Computed values

We ran WC on Zn2AgLa [R3m, #160] (remark: doubtful: it includes the strain energy of another functional's geometry) and found that its formation energy is -0.23 eV per atom.
When MoZr5 [Cmmm, #65] is calculated with HSE06 hybrid DFT, the formation energy is 0.03 eV per atom.
We ran DFT (PBEsol) on Al3PdLa3Si2 [P-62m, #189] and found that its formation energy is -0.72 eV per atom.
We ran SCAN on ScLuGe2O7 [C2, #5] (remark: doubtful: it includes the strain energy of another functional's geometry) and found that its formation energy is -2.83 eV per atom.
When Cu2Sc2Sr3O5Se2 [I4/mmm, #139] is calculated with DFT-LDA (remark: doubtful: it includes the strain energy of another functional's geometry), the formation energy is -2.66 eV per atom.
We ran r2SCAN meta-GGA on BeAg2GeS4 [I-42m] and found that its formation energy is -0.50 eV per atom.
We ran DFT (PBEsol) on ordered Sn0.5Ge2.5C [R3m, #160] and found that its formation energy is 0.52 eV per atom.
When ordered Rb0.25K0.5Na0.25Br [P2/m, #10] is calculated with DFT (PBEsol), the formation energy is -1.79 eV per atom.